| crystal | case | method | remark | mean electrostatic potential at the upper layer's atoms minus the lower's [mV] |
|---|---|---|---|---|
| a parallel bilayer of WSi2N4 in AbBcBbA BcCaCcB stacking | under a vertical pressure of 1 GPa, sites lettered from the bottom, anions in capitals | rev-vdW-DF2 with spin-orbit coupling | not checked against measurements | 168.9 |